First-principles data

formula, system, theory, remark, segregation energy relative to a substitutional site in bulk TiSi₂ (negative = favorable segregation) [eV]
C54 TiSi₂ with Cl substituted on Ti sites at the (131) twin boundary, "substituting on the most compressed Ti site, one solute atom per 0.73 nm², with a the shortest axis and c the longest", r2SCAN, not checked against measurements; the solute relaxes over 1 Å off that site, -0.12